According to r²SCAN, Cu3ZrO4 (P2_1/c) has a density of 6.09 g cm⁻³, a ΔE vs. competing phases of 82 meV per atom, an atomization energy per atom of 5.30 eV atom⁻¹ and a DOS at EF of 0.09 per eV per atom. At the r²SCAN level, In5C3 (P-3m1) shows a volume per atom of 19 Å³/atom. According to PBEsol+DMFT at 600 K with a fixed double counting, HfTi5Cr6Ge6 (Amm2) (double counting: fixed, bands: pbesol, kelvin: 600) has a magnetic-ion share of the DMFT DOS at the gap edge where that share is smaller (0 if gapless or if a wide band sets the gap) of 0.00 %. At the r²SCAN level, ScCoB4 (Cmmm) shows a density of 4.76 g cm⁻³, an atomization energy per atom of 6.24 eV atom⁻¹ and a DOS at EF of 0.265 per eV per atom. According to r2SCAN+U, MnPd2F6 (P4_2/mnm) has a largest altermagnetic splitting between spin-up and spin-down bands of 0.28 eV, an average altermagnetic (AM) splitting of opposite-spin bands of 0.038 eV and an energy gain of the most stable altermagnetic configuration over the lowest non-altermagnetic one of 6.8 meV per magnetic atom. According to r²SCAN, HfZrWAu (P4/nmm) has a volume per atom of 19 Å³/atom. At the r²SCAN level, InTi4N3 (R-3m) shows an E_f of -1.6 eV atom⁻¹. According to r²SCAN, Ba4MnFeTa2O12 (P42/mmc) has a bulk modulus K of 161 GPa. According to r²SCAN, Mo12Mn12C5 (F-43m) has a density of 8.41 g cm⁻³, a ΔE vs. competing phases of 56 meV per atom, an atomization energy per atom of 4.99 eV atom⁻¹ and a DOS at EF of 0.69 per eV per atom. According to r2SCAN+U+rVV10, Ta2VO7 (Pnma) (remark: the magnetic order is undecided) has a largest site-resolved magnetic moment of 0.85 Bohr magnetons, a net magnetization of 0.10 T and an energy gain of the FM state over the most stable alternative spin configuration of 0.0 meV per magnetic atom. According to r2SCAN+U, Cu2MgO4 (Imma) has a volume per atom of 10 Å³/atom. According to r2SCAN+rVV10, Pt2InSb (Pmn21) has a net magnetic moment μ of 0.0 μB per atom.